Simulation summary

Ruddlesden-Popper Sr5Sn4O13, stress-free, space group Cmc21 by r2SCAN+rVV10 (remark: not checked against measurements) → mean bond length of Sr 2.654 Å, shortest bond of Sr 2.423 Å, effective coordination number of Sr 7.8, largest displacement of Sr from its ideal site 0.16 Å, mean bond length of Sn 2.055 Å, shortest bond of Sn 2.044 Å
Ruddlesden-Popper Sr4Ti3O10 with 2 Sn for Ti in 2 formula units, lowest arrangement found, stress-free, space group Cmce by r2SCAN+rVV10 (remark: not checked against measurements; the Ruddlesden-Popper cell can't hold tilts that may lower it; functionals give different space groups) → mean bond length of Sr 2.694 Å, shortest bond of Sr 2.467 Å, effective coordination number of Sr 9.5, largest displacement of Sr from its ideal site 0.12 Å, mean bond length of Ti 1.960 Å, shortest bond of Ti 1.938 Å